At the HSE12s level, the (11$\bar{2}$0) surface plane of Co$_{4}$IrNi$_{3}$ (space group No. 156) (slab thickness = 6.3 Å) (remark: doubtful: the cells may be in different spin or electronic states, so their differences needn't come from the stated change) shows a DOS within ~0.2 eV of E$_{F}$ of 0.160 states/eV per atom, a spin polarisation near the Fermi level of 38.74 % and a largest local magnetic moment (spin contribution) of 2.436 μB.
At the TPSS level, the point defect Zn$_{\mathrm{Al}}$ (site 4 of 6) in Al$_{3}$As$_{2}$Sb (space group No. 1) (1/12 substitution) (remark: doubtful: it includes the strain energy of another functional's geometry) shows a ΔE$_{sub}$ of 0.90 eV.